DFT results

ordered Si$_{0.5}$Ge$_{0.5}$ (F$\bar{4}$3m, No. 216), lattice Si atom given an initial recoil energy, individual trajectory, 144-atom cell, T = 0 K, struck atom bound to 4 Ge atoms and given 9.95 eV of kinetic energy, directed about 3° from [$\bar{1}$$\bar{1}$$\bar{1}$] and 68° from the direction of a bonding partner, Ge atom 4.1 Å forward along the recoil axis at a lateral offset of 2.1 Å / r2SCAN meta-GGA (remark: not checked against measurements) / trajectory's peak potential energy above that of the defect-free crystal: 8.63 eV
MgO (Fm-3m), recoiling O atom, bonded to 6 Mg, 184-atom cell at 0 K, kicked along [0.59 -0.85 -1], 46° from pointing at a bonded neighbour, on a line that passes 0.8 Å from the Mg atom 3.5 Å ahead, one trajectory after a recoil of 35.7 eV / r2SCAN meta-GGA (remark: not checked against measurements) / trajectory's peak potential energy above that of the defect-free crystal: 27.37 eV
Si (Fd$\bar{3}$m, No. 227), lattice Si atom given an initial recoil energy, PKA coordinated by 4 Si, 144-atom supercell, 0 K, recoil direction [0.33 0.32 1], 30° from the direction to a bonded neighbor, impact parameter 1.2 Å with the Si atom 2.0 Å ahead, single trajectory, PKA energy 24.8 eV / PBEsol on r2SCAN geometries (remark: not checked against measurements) / trajectory's peak potential energy above that of the defect-free crystal: 18.16 eV
Al2 O3, lattice O atom given an initial recoil energy, corundum structure, PKA coordinated by 4 Al, 190-atom supercell, T = 0 K, recoil direction about 3° from [$\bar{1}$010] and 48° from the direction to a bonded neighbor, impact parameter 0.1 Å with the O atom 2.5 Å ahead, single trajectory at a PKA energy of 22.6 eV / HSE06 on r2SCAN geometries (remark: not checked against measurements) / trajectory's peak potential energy above that of the defect-free crystal: 17.71 eV